Simulation summary

We ran SevenNet-l3i5 (machine-learned potential) on a Sn-for-Sb substitution in triclinic Ga$_4$P$_3$Sb (P1) (substitution level 1/4) and found that its substitution energy is 0.24 eV. When a Cr-for-Mn substitution in tetragonal MnPt$_4$PdAs (P4/mmm) (substitution level 1/4) is calculated with MACE-MPA-0 (machine-learned potential), the substitution energy is 0.78 eV. We ran DFT (r2SCAN) on Li substituting for Fe (site 1 of 2) in FeSi2 (Cmce) (1 in 8) and found that its substitution energy is 3.06 eV. We ran DFT (r2SCAN) on a Co-for-Ru substitution in tetragonal Ta$_2$RuNiSn$_2$ (I$\bar{4}$2d) (substitution level 1/4) and found that its substitution energy is 0.62 eV. When a Ca-for-In substitution in chalcopyrite copper indium selenide (I$\bar{4}$2d) (substitution level 1/8) is calculated with PET-OMAD-S (machine-learned potential), the substitution energy is -1.83 eV. When a C-for-P substitution in tetragonal In$_4$PAs$_2$Sb (P$\bar{4}$m2) (substitution level 1/4) is calculated with DFT (PBEsol), the substitution energy is 3.15 eV. We ran SevenNet-0 (machine-learned potential) on a Bi-for-As substitution (8-fold site) in tetragonal V$_3$As$_2$ (P4/m) (substitution level 1/16) and found that its substitution energy is 1.77 eV. We ran DFT (PBEsol) on a Pb-for-Al substitution (site 1 of 3) in orthorhombic Ca$_2$MgAu$_3$Al$_4$ (C222) (substitution level 1/12) (remark: doubtful: it relaxed to a cell whose proportions differ from the given one's by over 8%) and found that its substitution energy is 1.18 eV. When a P-for-Ge substitution (site 2 of 7) in rhombohedral SnGe$_{11}$ (R3) (substitution level 1/44) is calculated with MACE-MPA-0 (machine-learned potential), the substitution energy is 0.10 eV. We ran DFT (PBEsol) on a Ge-for-C substitution (site 4 of 6) in orthorhombic Ta$_4$NbV$_3$C$_8$ (Pmm2) (substitution level 1/16) and found that its substitution energy is 3.93 eV. When a S-for-N substitution (next to 2 Hf, 2 Ta and 2 Zr) in monoclinic HfZr$_3$Ta$_2$N$_6$ (Cm) (substitution level 1/18) is calculated with DFT (PBEsol), the substitution energy is 2.76 eV. We ran DFT (r2SCAN) on a vanadium-for-Mo substitution in trigonal Ta$_5$Mo (P$\bar{3}$m1) (substitution level 1/6) and found that its substitution energy is 0.58 eV. When a Sn-for-In substitution (site 1 of 3) in orthorhombic La$_2$RhIn$_8$ (Cmmm) (substitution level 1/24) is calculated with DFT (r2SCAN), the substitution energy is -0.07 eV. We ran rev-vdW-DF2 on a Hf-for-Nb substitution (14-fold site) in tetragonal Ti$_2$Nb$_5$Mo (I4/mmm) (substitution level 1/20) (remark: doubtful: it includes the strain energy of another functional's geometry) and found that its substitution energy is 0.04 eV. When a S-for-Te substitution in rhombohedral nickel monotelluride (R3m) (substitution level 1/15) is calculated with mBEEF (remark: doubtful: it includes the strain energy of another functional's geometry), the substitution energy is 0.23 eV. When C substituting for B in Mg2Rh5AlB2 (P4/mbm) (1 in 8) is calculated with hybrid DFT (HSE06) (remark: doubtful: it includes the strain energy of another functional's geometry), the substitution energy is 1.96 eV. When Li substituting for Zn (site 3 of 3) in SrZn3 (C2/m) (1 in 27) is calculated with hybrid DFT (HSE06), the substitution energy is 0.13 eV. When P substituting for N (site 3 of 8) in GaAl3B4N8 (Cm) (1 in 16) is calculated with hybrid DFT (HSE06) (remark: doubtful: it includes the strain energy of another functional's geometry), the substitution energy is 7.43 eV. When a Fe-for-Mn substitution in orthorhombic YMnGe (Pnma) (substitution level 1/8) is calculated with hybrid DFT (HSE06) (remark: doubtful: it includes the strain energy of another functional's geometry), the substitution energy is 0.22 eV. When Hf substituting for Sc (6-fold site) in Sc2CoSiGe (C2/m) (1 in 12) is calculated with hybrid DFT (HSE06), the substitution energy is 0.28 eV. We ran DFT (r2SCAN) on a Mo-for-Al substitution in zinc-blende aluminium nitride (substitution level 1/16) and found that its substitution energy is 5.70 eV. We ran hybrid DFT (HSE06) on an Al-for-Zn substitution (site 4 of 4) in triclinic Ir$_3$Zn$_7$ (P$\bar{1}$) (substitution level 1/21) and found that its substitution energy is -0.58 eV. When a Ga-for-Zn substitution (site 1 of 2) in orthorhombic MgZnO$_2$ (Pmma) (substitution level 1/8) is calculated with DFT (r2SCAN), the substitution energy is 1.79 eV. When a Zr-for-Ti substitution in tetragonal ScTi$_2$Al$_4$ (I4/mmm) (substitution level 1/8) is calculated with r2SCAN+SOC (remark: doubtful: it includes the strain energy of another functional's geometry), the substitution energy is 0.25 eV. When Sb substituting for Te (4-fold site) in Ti4SnTe8 (R-3m) (1 in 16) is calculated with vdW-DF3-opt2 (remark: doubtful: it includes the strain energy of another functional's geometry), the substitution energy is 0.65 eV. We ran DFT (r2SCAN) on a Ga-for-Sn substitution (site 2 of 2) in tetragonal SnSi$_3$ (P$\bar{4}$m2) (substitution level 1/6) and found that its substitution energy is -0.16 eV. When a Ni-for-Au substitution (next to 7 In and 1 Sb) in trigonal Au$_3$In$_4$Sb$_2$ (P3m1) (substitution level 1/12) is calculated with DFT (PBEsol), the substitution energy is 0.05 eV. We ran hybrid DFT (HSE06) on a Si-for-As substitution in orthorhombic Zr$_3$CAs (Cmcm) (substitution level 1/6) and found that its substitution energy is 1.08 eV. We ran hybrid DFT (HSE06) on a Si-for-Ga substitution in tetragonal Sc$_6$InGa (P4/mmm) (substitution level 1/4) (remark: doubtful: it includes the strain energy of another functional's geometry) and found that its substitution energy is -0.17 eV. We ran mBEEF on Nb substituting for V in CaVB4 (P6/mmm) (1 in 4) and found that its substitution energy is -0.20 eV. We ran PET-OMat-S (machine-learned potential) on Li substituting for Zn in ZnGa2SSe3 (P1) (1 in 5) and found that its substitution energy is -0.21 eV. When Al substituting for Ga in LaRh2GaGe (I4mm) (1 in 5) is calculated with SOGGA (remark: doubtful: it includes the strain energy of another functional's geometry), the substitution energy is 0.00 eV.